Crystal; Functional; Remark; Result
tetragonal YSi2(001)/tetragonal HfO2(001); r2SCAN+rVV10; this method failed a lab check: work of separation; work of interfacial separation 0.989 J/m2
α2-Ti3Al(0001)/α-SnWO4(010); r2SCAN+rVV10; this method failed a lab check: work of separation; work of interfacial separation 1.74 J/m2
fcc Pd(110)/orthorhombic Ba2ZnAs2(110), fit 2; r2SCAN+rVV10; this method failed a lab check: work of separation; work of interfacial separation 2.19 J/m2
cubic GaP(110)/α-BiTaO4(010); r2SCAN+rVV10; -; "work of interfacial separation 0.457 J/m2; shortest film–substrate distance 1.88 Å; interface dipole potential 1.83 eV"
hexagonal Nb2GaC(0001)/trirutile MgSb2O6(101); r2SCAN+rVV10; this method failed a lab check: work of separation; work of interfacial separation 4.46 J/m2
cubic HfN(100)/emplectite BiCuS2(001); r2SCAN+rVV10; this method failed a lab check: work of separation; work of interfacial separation 1.97 J/m2
hexagonal Nb4AlC3(0001)/orthorhombic ZrTe5(010); r2SCAN+rVV10; -; "work of interfacial separation 1.99 J/m2; shortest film–substrate distance 2.71 Å; contact potential difference Φ(film) − Φ(substrate) 0.166 eV"
fcc Al(110)/orthorhombic BaZnOS(011), fit 2; r2SCAN+rVV10; this method failed a lab check: work of separation; work of interfacial separation 0.878 J/m2
cubic BeS(110)/cubic C(100), fit 2; r2SCAN+rVV10; -; "work of interfacial separation 1.33 J/m2; shortest film–substrate distance 1.80 Å; interface dipole potential -0.712 eV"
tetragonal Ti5Se4(110)/cubic YP(100); r2SCAN+rVV10; -; "work of interfacial separation 0.793 J/m2; shortest film–substrate distance 2.69 Å; contact potential difference Φ(film) − Φ(substrate) -0.382 eV"
tetragonal SnO2(110)/half-Heusler YNiSb(110); r2SCAN+rVV10; -; "work of interfacial separation 1.78 J/m2; shortest film–substrate distance 2.15 Å; interface dipole potential 2.12 eV"
orthorhombic FeAl6(111)/cubic TaN(100); r2SCAN+rVV10; -; "work of interfacial separation 1.97 J/m2; shortest film–substrate distance 2.04 Å; contact potential difference Φ(film) − Φ(substrate) 1.27 eV"
fcc Pt(111)/hexagonal C(0001); r2SCAN+rVV10; -; "work of interfacial separation 0.594 J/m2; shortest film–substrate distance 3.33 Å; contact potential difference Φ(film) − Φ(substrate) 1.56 eV"
hexagonal Ru(10-10)/hexagonal Sr(10-11); r2SCAN+rVV10; -; "work of interfacial separation 2.59 J/m2; shortest film–substrate distance 3.03 Å; contact potential difference Φ(film) − Φ(substrate) 2.29 eV"
cubic Mo3Si(110)/cubic LaPd3(110); r2SCAN+rVV10; -; "work of interfacial separation 3.97 J/m2; shortest film–substrate distance 2.58 Å; contact potential difference Φ(film) − Φ(substrate) -0.322 eV"
I4/mmm BaO2(110) on Pmc21 AlInN2(110) [wurtzite (10-10)]; r2SCAN+rVV10; -; "work of interfacial separation 1.04 J/m2; shortest film–substrate distance 1.88 Å; interface dipole potential -2.28 eV"